We ran HSE06 on V_Si near the interface of SiO2 on the polar faces of 4H-SiC, model 4 (1.3 Å into the 4H-SiC from interface 2, the C face, (000-1), of 4H-SiC against SiO2, at a site bonded to 4 C) (remark: one site in one model; the defect moves or rebonds away from this site; includes a wider rearrangement of the stack; its rebonding leaves an atom further out short of a bond; not converged with the cell's size; this method missed its lab check) and found that its effective correlation energy U for defect charge q = +1 is 1.38 eV and its effective correlation energy U for defect charge q = 0 is -0.21 eV.